Computed values

compound	space group	method	r2SCAN E_g w/ SOC [eV]
SrB2Se4	P21/c	r2SCAN with spin–orbit coupling	2.53
RaTa2V2O11	R-3m	r2SCAN with spin–orbit coupling	2.96
Ac2UAs2N2	#12	r2SCAN with spin–orbit coupling	0.72
CeCl6F2	#2	r2SCAN with spin–orbit coupling	0.31
AcP2O6Cl	C2/c	r2SCAN with spin–orbit coupling	5.13
Sn3GeO8	#71	r2SCAN with spin–orbit coupling	1.78
BaPb4S5	#71	r2SCAN with spin–orbit coupling	0.74
TiP2Se6	#43	r2SCAN with spin–orbit coupling	1.27
SrSnF6	#166	r2SCAN with spin–orbit coupling	5.82
Ca3MgSi2O8	P21/c	r2SCAN with spin–orbit coupling	5.83
LuAM (LuAM)	-	r2SCAN with spin–orbit coupling	4.37
K3SiS3	#12	r2SCAN with spin–orbit coupling	3.56